First-principles data

compound	case	functional	remark	result
single Cu adatom on one pseudomorphic layer of Pd grown on Ru(0001)	-	transition-state theory on PBEsol with r²SCAN+rVV10's prefactor	not checked against measurements; the added element's arrangement is assumed	rate per path of hopping in the easiest direction (25 °C) 3.8e+10 s⁻¹; rate per path of hopping in the easiest direction (100 °C) 8.4e+10 s⁻¹
bare TiN(100)	reaction [C5H4N]* + RuCp2 → C5H5* + [C5H4N]Ru(C5H5)* (RuCp2 = bis(cyclopentadienyl)ruthenium) at a full inhibitor layer of pyridine (bound by pyridine → C5H4N* + ½ H2; 4.5 per nm²), less one molecule per cell,, 1.78 nm² cell, gas at 10 Pa	transition-state theory on r²SCAN+rVV10	not checked against measurements; a structure isn't fully relaxed; from a constrained structure, not a true saddle; with estimated vibrations	log10 of the prefactor of the reaction from the adsorbed state in s⁻¹ (250 °C) 12.8; log10 of the rate constant of the reaction from the adsorbed state in s⁻¹ (250 °C) -50.6